Simulation summary

DFT-r2SCAN predicts that a sheet of InSbS (space group Cm) (1 layer) has a calculated lowest direct band-gap energy E_dir of 1.683 eV.
HSE06+D3(BJ) predicts that V2Se3 (space group C2/m) (remark: doubtful: it includes the strain energy of another functional's geometry) has an enthalpy of formation of -0.8 eV/atom.
DFT-PBEsol predicts that palladium antimonide (Pd3Sb2) (space group #72) has a wavenumber of the lowest-lying optical phonon at the Brillouin zone centre (negative if imaginary) of 63.35 1/cm.
BEEF-vdW predicts that neutral V_Cu (6-fold site) in lanthanum copper oxide (LaCu7O12) (space group #204) (40-atom supercell, referenced to the pure elements) (remark: doubtful: it includes the strain energy of another functional's geometry) has an E_form of 3.5 eV.
DFT-HSE06 gives Cd_Bi in copper bismuth indium selenide (Cu2BiInSe4) (space group #121) (1 of 4 replaced) a ΔE_sub of -0.9 eV.
PBEsol+DMFT gives titanium oxide (TiO) (space group #225) a maximum dynamically screened moment of a d shell in the paramagnetic state of 0.288 Bohr magnetons, a largest equal-time local magnetic moment of any d shell of 1.551 Bohr magnetons and a quasiparticle mass enhancement of 1.495.
GW (G0W0 from r²SCAN) predicts that a sheet of H2Cd2O3 has a calculated maximum gap around the Fermi energy of 2.902 eV and a calculated energy separation between the highest filled and lowest empty states of 2.902 eV.
DFT-r2SCAN gives neutral V_Mg (next to 1 Ga, 10 Mg and 1 Zn) in Mg-Zn-Ga compound Mg14ZnGa (space group #187) (48 atoms per supercell) (remark: doubtful) a DOS near E_F (about ±0.4 eV) of 0.331 states/eV per atom.
MACE-MPA-0 (machine-learned potential) gives the Zr-Co-Cu compound Zr3Co2Cu (space group #123) an enthalpy of formation of -0.2 eV/atom.
DFT-r2SCAN gives neutral C_i in La-Pt compound La4Pt (space group #87) (25-atom supercell, referenced to the pure elements) an E_form of -0.3 eV.
DFT-r2SCAN gives neutral Y_Rh in Y-Rh-Pt compound Y5Rh2Pt (space group #69) (32 atoms per supercell) a DOS near E_F (about ±0.4 eV) of 0.916 states/eV per atom.
DFT-r2SCAN gives Fe_Ti in strontium titanium rhodium oxide (Sr3Ti2RhO9) (space group #164) (1 of 6 replaced) (remark: doubtful: the run may have ended in a false, metastable or unconverged electronic or spin state) a ΔE_sub of 6.5 eV.
DFT-PBEsol predicts that calcium sulfide (CaS2) (space group #71) has a bulk modulus of 49 GPa.
r²SCAN+rVV10 gives the (11-20) surface of LaNiGe (space group P63/mmc) (8.2 Å film) a surface energy per unit area of 1.6 J m⁻².
DFT-r2SCAN gives neutral Ba_i in barium copper arsenide (BaCuAs) (space group #198) (24-atom supercell, referenced to the pure elements) an E_form of 4.0 eV.
SevenNet-l3i5 (machine-learned potential) gives the Sr-Ni-Sn compound SrNi4Sn2 (space group #140) a V/N of 17 Å^3/atom.
SevenNet-0 (machine-learned potential) predicts that zirconium tantalum platinum germanide (ZrTa3Pt2Ge4) (space group #8) has an enthalpy of formation of -0.4 eV/atom.
rVV10 predicts that BrS11Ta6 (space group #143) (long dopant–dopant distance) has a DOS near E_F (about ±0.4 eV) of 0.551 states/eV per atom.
r²SCAN+SOC predicts that the (110) face of tantalum tungsten molybdenum nitride (Ta2WMo3N4) (space group #99) (8.5 Å thick layer) has a calculated energy band gap of 0.0 eV.
PET-MAD-S 1.6 (machine-learned potential) predicts that La4P2SeSi (space group #2) has a VRH shear modulus G of 36.97 GPa, an aggregate Young's modulus Y (VRH) of 93.09 GPa, a highest Γ-point phonon frequency of the simulation cell of 254.8 1/cm, a Poisson's ratio from the Hill-averaged bulk and shear moduli of 0.259, a polycrystalline longitudinal sound velocity of 4.640 km/s and a shear sound speed (polycrystalline) of 2.647 km/s.
optB88-vdW gives neutral H_i in yttrium ruthenium zinc carbide (YRu2Zn2C) (space group #123) (24-atom supercell, referenced to the pure elements) (remark: doubtful: it includes the strain energy of another functional's geometry) an E_form of 0.0 eV.
DFT-HSE06 predicts that the Co-Ir-Cu-Al compound Co2IrCu3Al3 (space group #42) has a DOS near E_F (about ±0.4 eV) of 0.271 states/eV per atom.
DFT-HSE06 gives the (100) face of alpha-cristobalite GeO2 (12.5 Å thick layer) a calculated energy band gap of 5.1 eV. Experiment gives bulk GeO2 (amorphous) an optical gap of 5.63 eV.
PET-MAD-S 1.6 (machine-learned potential) gives the (001) face of lanthanum gold sulfide (LaAuS2) (space group #51) (17.3 Å thick layer) a surface energy per unit area of 0.3 J m⁻².
DFT (LDA) predicts that C_B in yttrium nickel boride (YNi4B) (space group #191) (doped with 25% carbon) has a DOS near E_F (about ±0.4 eV) of 0.574 states/eV per atom.
DFT-PBEsol predicts that neutral S_i in Hf2S5Se3Zr2 (space group #156) (36-atom supercell, referenced to the pure elements) (remark: doubtful: it includes the strain energy of another functional's geometry) has an E_form of 0.9 eV.
BEEF-vdW gives Mg_Ga in SC16 AsGa (space group #205) (1 of 16 replaced) (remark: doubtful: it includes the strain energy of another functional's geometry) a ΔE_sub of -0.1 eV.
DFT-HSE06 predicts that a neutral Al vacancy (10-fold site) in PdAl5 (space group I4/mcm) (48-atom cell) has a DOS near E_F (about ±0.4 eV) of 0.256 states/eV per atom.
HLE17 gives a neutral F vacancy in RuGaF6 (space group R-3) (32-atom cell) a net spin magnetic moment per cell of 5 Bohr magnetons and a maximum atom-resolved spin moment of 1.873 Bohr magnetons.
DFT-PBEsol gives YCuSe2 (space group P2/m) an enthalpy of formation of -1.2 eV/atom.
DFT-HSE06 predicts that Al_Ga in Ga2Se2Te (space group #109) (doped with 25% aluminum) has a cell parameter a of 7.342 Å, a unit-cell parameter c of 10.87 Å, a mean dopant–neighbour distance over the 4 closest atoms of 2.466 Å and a per-atom volume change ΔV/V_0 of -0.315 %.
DFT-r2SCAN predicts that the (110) face of calcium copper oxide (CaCuO2) (space group #65) (13.5 Å thick layer) has a surface energy per unit area of 1.3 J m⁻².